Compound; Symmetry; System; Functional; Density of states within about 0.4 eV of the Fermi level [states/eV per atom]
VCr4Al; F-43m; Fe_Cr, 1-in-16 replacement; HSE06 hybrid DFT; 0.364